DFT results

LiPt7 in Fm-3m; PBEsol; magnetic moment: 0.0 μB per atom